{"formula": "hexagonal Mn₃Ge", "sg": "P6₃/mmc", "case": "Mg at the Ge position (Mg_Ge), 1 in 6", "xc": "r2SCAN", "lattice parameter a [angstrom]": 5.422, "unit-cell edge length c [angstrom]": 4.365, "average of the 12 shortest interatomic distances from the doping site [angstrom]": 2.749, "ΔV/V (per-atom volumes) [%]": -1.112}
{"formula": "ordered GaP₀.₈₇₅As₀.₁₂₅", "sg": "Fmm2", "case": "Se at the P position (Se_P) (site 3 of 3), 1 in 14", "xc": "HSE06", "computed largest E_g near the Fermi energy [eV]": 1.932, "computed energy of the lowest unoccupied state relative to the highest occupied state [eV]": 0.000}